Simulation summary

normal spinel Zn2SnO4 in Fd-3m | DFT (PBE) | Poisson's ratio (Voigt–Reuss–Hill average): 0.358 | longitudinal acoustic velocity (polycrystalline average): 5.853 km/s | transverse wave speed c$_T$ in a polycrystalline solid: 2.754 km/s | θ$_D$ from elastic constants: 403.2 K
NaPt$_3$Al in P6/mmm, no. 191, +1% axial strain in the [0001] direction | PET-OMAD-S (machine-learned potential) | strain energy per atom: 1.116 meV per atom | applied uniaxial stress (σ > 0 for tension): 2.162 GPa
Ga$_3$B$_3$N$_5$As in Cm, no. 8, +2.4% axial strain in the [100] direction | SevenNet-l3i5+D3(BJ) (machine-learned potential) | average volume per atom: 11.2 Å³/atom
PtCuAl in Imma | PET-OMat-S (machine-learned potential) | K$_0$: 154 GPa
In$_2$MnSnTe$_4$ in I$\bar{4}$2m, no. 121, (001) plane strained biaxially by -1.6% | DFT (PBEsol) | largest on-site spin moment: 4.041 μB | strain energy per atom: 1.855 meV per atom | half-trace of the in-plane stress tensor (compression negative): -0.656 GPa
Ru$_2$PdPtSi$_2$ in P$\bar{6}$m2, no. 187 | SCAN | computed electronic band gap: 0.00 eV
dhcp aluminum, strained +1.5% in shear between [1$\bar{1}$00] and [11$\bar{2}$0] | EAM (force field) | strain energy per atom: 0.416 meV per atom | shear stress component: 0.535 GPa
ordered Sn$_{0.75}$Si$_{0.25}$ in P$\bar{4}$m2, no. 115, (100) plane strained biaxially by -4.5% | GFN1-xTB (tight binding) | strain energy per atom: 27.62 meV per atom | half-trace of the in-plane stress tensor (compression negative): -2.819 GPa
ordered In$_{0.5}$Ga$_{0.5}$S in P$\bar{6}$m2, no. 187, (0001) plane strained biaxially by +3% | PBE+D3(BJ) | computed smallest direct gap: 0.513 eV
Cs$_3$Cl$_2$Br in P$\bar{6}$m2, no. 187 | PET-MAD-S 1.6 (machine-learned potential) | K$_0$: 14 GPa
ordered Ge$_{0.75}$Sn$_{0.25}$ in P$\bar{6}$m2, no. 187 | GFN1-xTB (tight binding) | K$_0$: 65 GPa
alpha-aluminum hydride, (0001) plane strained biaxially by -1.6% | DFT-LDA | CBM effective mass: 0.31 m₀
bismuth oxide in R$\bar{3}$c, no. 167 | r2SCAN meta-GGA | hole eff. mass (directional harmonic avg.): 1.205 m₀
hcp Co in P63/mmc, -4.5% biaxial strain in the (0001) plane | DFT (PBE) (remark: without LO-TO splitting) | top zone-centre optical mode: 233 cm^-1
zinc-blende gallium phosphide in F$\bar{4}$3m, no. 216, at a pressure of 4 GPa | HSE06@PBE | computed electronic band gap: 2.25 eV [measured: GaP (zinc blende, F-43m) at ambient pressure: band gap = 2.26 eV (indirect)]
CsCl-type rubidium iodide | DFT (PBE) | formation enthalpy: -1.56 eV per atom [measured: RbI (cubic, Fm-3m): formation enthalpy = -334 kJ/mol (298 K)]
SrRu$_2$As$_2$ in I4/mmm, no. 139, under uniaxial strain of -3% in the [100] direction, other dimensions fixed | SevenNet-0 (machine-learned potential) (remark: without LO-TO splitting) | top zone-centre optical mode: 225 cm^-1
Tm3CoAl10 in Pmmm | DFT (PBE) | formation enthalpy: -0.34 eV per atom
AuCdSn$_2$ in P$\bar{3}$m1, no. 164 | PET-OMAD-S (machine-learned potential) | average volume per atom: 24.5 Å³/atom
Cu$_5$CoSn$_2$ in Pmm2, no. 25 | BLYP | formation enthalpy: 0.19 eV per atom
BeCe$_2$As$_2$Te in P$\bar{6}$m2, no. 187 | RPBE+D3 (remark: doubtful) | density of states N(E) averaged over approximately E$_F$ ± 0.2 eV: 2.007 states/eV per atom | spin polarisation of the electronic states near the Fermi level: 99.07 %
GaAlB$_2$N$_4$ in P3m1, no. 156 | DFT-LDA | computed electronic band gap: 3.58 eV
Ti$_2$NbVSi$_4$ in Pmm2, no. 25 | DFT (PBE) | computed electronic band gap: 0.00 eV
AgRu3Si2 in P6/mmm | DFT (PBEsol) (remark: doubtful) | density of states N(E) averaged over approximately E$_F$ ± 0.2 eV: 1.090 states/eV per atom